InP (F4̄3m), Ca_In at the (111) intrinsic stacking fault, charge state -1
functional: HSE06 on r2SCAN geometries (VASP)
remark: not checked against measurements; uncertain by about 0.005 eV from the potential step across the fault
dopant segregation energy at the site closest to the fault plane, taken from the side of the polar fault with the lower dopant energy, negative values meaning segregation is favored: -0.059 eV

CdS (P63mc), Hg on Cd's site at the I2 stacking fault on (0001), charge 0
functional: HSE06 on r2SCAN geometries
remark: not checked against measurements
E_seg at the site nearest the fault plane, negative for binding: -0.010 eV

Si (Fd3̄m), Pd interstitial at an extrinsic (111) SF, charge state 0
functional: r2SCAN (VASP)
remark: not checked against measurements
E_seg at the lowest-energy site in or beside the fault (negative means bound): -0.060 eV

Ru (Fm3̄m), Ga_Ru at the (111) intrinsic stacking fault
functional: RPBE on rescaled r2SCAN geometries (VASP)
remark: not checked against measurements; the reference site may not be converged
E_seg at the site nearest the fault plane, negative for binding: 0.394 eV
segregation energy at the lowest-energy site near the fault (negative = bound): -0.070 eV

Pt (Fm-3m), Ti on Pt's site at the top of the slip by 1/6[11-2] on (111)
functional: RPBE on r2SCAN geometries
remark: not checked against measurements; the reference site may not be converged
E_seg at the site nearest the fault plane, negative for binding: 0.002 eV
segregation energy at the lowest-energy site near the fault (negative = bound): -0.059 eV

AlN (P6₃mc), Al-site Sn at an IDB* on the (101̄0) plane, charge state +1
functional: PBEsol on r2SCAN geometries
remark: not checked against measurements
E_seg at the site nearest the fault plane, negative for binding: 0.137 eV
segregation energy at the lowest-energy site near the fault (negative = bound): -0.015 eV

I in place of one Al atom 2.9 Å below the Al-terminated NiAl(100) surface
functional: r2SCAN+rVV10 on rescaled rev-vdW-DF2 geometries
remark: the same calculation in rev-vdW-DF2 missed its lab check on pure metals
segregation energy relative to the equivalent site 5.7 Å below the surface (negative if this site is favored): -0.27 eV

Al₃Sc (Pm3̄m), Ti_Al at the (111) APB, R = 1/2[11̄0]
functional: PBEsol on r2SCAN geometries
remark: not checked against measurements; this method finds another magnetic state
E_seg at the site nearest the fault plane, negative for binding: -0.149 eV
segregation energy at the lowest-energy site near the fault (negative = bound): -1.189 eV

C (Fd3̄m), Bi substituting for C at the (111) coherent twin boundary, charge state 0, with its electron or hole retained, as under heavy doping
functional: HSE06 on r2SCAN geometries
remark: not checked against measurements
E_seg at the site nearest the fault plane, negative for binding: -0.494 eV
segregation energy at the lowest-energy site near the fault (negative = bound): -0.613 eV

BN (F4̄3m), Sn_B at the (111) intrinsic stacking fault, charge state +1
functional: HSE06 on r2SCAN geometries
remark: not checked against measurements
dopant segregation energy at the site closest to the fault plane, taken from the side of the polar fault with the lower dopant energy, negative values meaning segregation is favored: -0.472 eV

single magnesium atom substituted into the molybdenum lattice 1.4 Å beneath the (100) face
functional: rev-vdW-DF2
remark: this method missed its lab check on pure metals; reference state: run without spin, though it may be magnetic
segregation energy relative to the equivalent site 4.6 Å below the surface (negative if this site is favored): -0.22 eV

N in place of one Si atom in the top plane of the Si-terminated PtSi(011) surface, axes b < a < c, N relaxes off the site
functional: rev-vdW-DF2
remark: this method missed its lab check on pure metals; reference state: a whole plane shifted sideways, so it may depend on the slab's size
segregation energy relative to the equivalent site 5.1 Å below the surface (negative if this site is favored): -0.49 eV

Sb_Ta in TaSi₂(101̄2) (Si-terminated, site depth 0.8 Å), antimony relaxes away from the ideal site
functional: RPBE on rescaled rev-vdW-DF2 geometries
remark: the same calculation in rev-vdW-DF2 missed its lab check on pure metals; metastable, as the impurity lies lower away from the site; reference state: metastable, as a structure with a displaced host atom lies lower
segregation energy relative to the equivalent site 4.2 Å below the surface (negative if this site is favored): -3.38 eV

Au (Fm3̄m), lithium on the gold sublattice at the γus configuration for (111) slip by 1/6[112̄]
functional: RPBE on r2SCAN geometries
remark: not checked against measurements
E_seg at the site nearest the fault plane, negative for binding: 0.056 eV
segregation energy at the lowest-energy site near the fault (negative = bound): 0.000 eV

Zn in place of one Si atom 0.4 Å below the Sc-terminated ScSi(010) surface, axes c < a < b
functional: rev-vdW-DF2
remark: this method missed its lab check on pure metals; reference state: run without spin, though it may be magnetic
segregation energy relative to the equivalent site 5.4 Å below the surface (negative if this site is favored): -0.30 eV

Cu (Fm-3m), W on Cu's site at the intrinsic stacking fault on (111)
functional: PBEsol on r2SCAN geometries
remark: not checked against measurements
E_seg at the site nearest the fault plane, negative for binding: 0.056 eV
segregation energy at the lowest-energy site near the fault (negative = bound): -0.017 eV

Al (Fm3̄m), arsenic on the aluminum sublattice at the γus configuration for (111) slip by 1/6[112̄]
functional: RPBE on r2SCAN geometries
remark: not checked against measurements
E_seg at the site nearest the fault plane, negative for binding: -0.135 eV

ZnS (F4̄3m), Co_Zn at the (111) intrinsic stacking fault, charge state 0
functional: PBEsol on r2SCAN geometries
remark: not checked against measurements
E_seg at the site nearest the fault plane, negative for binding: 0.043 eV
segregation energy at the lowest-energy site near the fault (negative = bound): 0.002 eV

GaAs (F4̄3m), Zr_Ga at the (111) intrinsic stacking fault, charge state +1
functional: r2SCAN (VASP)
remark: not checked against measurements; uncertain by about 0.005 eV from the potential step across the fault
dopant segregation energy at the site closest to the fault plane, taken from the side of the polar fault with the lower dopant energy, negative values meaning segregation is favored: -0.171 eV

one Sn atom replacing one Si atom 2.7 Å under the Si-terminated (011) face of IrSi, axis convention b < a < c
functional: rev-vdW-DF2
remark: this method missed its lab check on pure metals; reference state: a whole plane shifted sideways, so it may depend on the slab's size
segregation energy relative to the equivalent site 4.5 Å below the surface (negative if this site is favored): -0.04 eV

Ge (Fd-3m), Sb on Ge's site at the intrinsic stacking fault on (111), charge +1
functional: r2SCAN (VASP)
remark: not checked against measurements
E_seg at the site nearest the fault plane, negative for binding: -0.068 eV

W_Si in δ-Ni₂Si(100) (Ni termination, depth 3.1 Å), axis convention b < a < c
functional: r2SCAN+rVV10 on rescaled rev-vdW-DF2 geometries
remark: the same calculation in rev-vdW-DF2 missed its lab check on pure metals; reference state: metastable, as a structure with a displaced host atom lies lower
segregation energy relative to the equivalent site 3.5 Å below the surface (negative if this site is favored): 0.05 eV

Rh (Fm-3m), interstitial He at the intrinsic stacking fault on (111)
functional: PBEsol on r2SCAN geometries
remark: not checked against measurements
segregation energy at the lowest-energy site in the fault (negative = bound): -0.147 eV

SiC (F-43m), interstitial Na at the extrinsic stacking fault on (111), charge +1
functional: r²SCAN
remark: not checked against measurements
ΔE_seg (most stable site in or adjacent to the polar fault vs. the side where the guest is lower in energy, < 0 if bound): -1.291 eV

InAs (F4̄3m), As_In at the (110) APB, translated along the interface relative to the ideal geometry, total charge 0
functional: PBEsol on r2SCAN geometries
remark: not checked against measurements
E_seg at the site nearest the fault plane, negative for binding: -0.361 eV

RhAl (Pm3̄m), Cr_Rh at the (110) APB, R = 1/2[11̄1], after in-plane sliding away from the ideal structure
functional: r²SCAN
remark: not checked against measurements
E_seg at the site nearest the fault plane, negative for binding: -0.332 eV

As in place of one Si atom in the top plane of the Co/Si-terminated CoSi(100) surface
functional: RPBE on rescaled rev-vdW-DF2 geometries
remark: the same calculation in rev-vdW-DF2 missed its lab check on pure metals
segregation energy relative to the equivalent site 4.4 Å below the surface (negative if this site is favored): -1.53 eV

MoSi2 (I4/mmm), Ge on Mo's site at the stacking fault on (110), with a shift of 1/4[1-11]
functional: PBEsol on r2SCAN geometries
remark: not checked against measurements
E_seg at the site nearest the fault plane, negative for binding: -0.147 eV
segregation energy at the lowest-energy site near the fault (negative = bound): -0.281 eV

GaN (P6₃mc), In substituting for Ga at the I2 intrinsic stacking fault on (0001), charge state 0
functional: r²SCAN
remark: not checked against measurements
E_seg at the site nearest the fault plane, negative for binding: 0.008 eV
segregation energy at the lowest-energy site near the fault (negative = bound): -0.001 eV
Δγ per 1% of sites (dilute random solution estimate): 0.8 mJ/m²

ZnO (P6₃mc), H_i at the I2 fault lying in the (0001) plane, charge state +1
functional: PBEsol on r2SCAN geometries
remark: not checked against measurements
minimum segregation energy over sites in the planar fault, for the side of the polar fault on which the defect has the lower energy, negative if bound to the fault: 0.020 eV
minimum segregation energy over sites near the planar fault, for the side of the polar fault on which the defect has the lower energy, negative if bound to the fault: -0.007 eV

one O atom filling a single Si vacancy in the top atomic layer of the Si-terminated (111) facet of CoSi₂, oxygen relaxes away from the ideal site
functional: rev-vdW-DF2
remark: this method missed its lab check on pure metals; the thin clean slab is slightly more stable with its upper planes slid; reference state: in this small cell a structure with slid planes lies lower
segregation energy relative to the equivalent site 6.1 Å below the surface (negative if this site is favored): -1.28 eV